{"compound": "adatom of zirconium on the L12 Al₃Zr(100) surface terminated by both aluminum and zirconium", "system": "most stable bulk-truncated termination", "method": "RPBE", "remark": "not checked against measurements; uses lower magnetic states in which it wasn't relaxed", "effective formation energy E_f,eff at T = 300 °C, referenced to the stoichiometric bulk [eV]": 2.58}